1. IrRhAl<sub>2</sub>(110) surface (Fm-3m), thickness t = 10.5 Å: BEEF-vdW work function 5.2 eV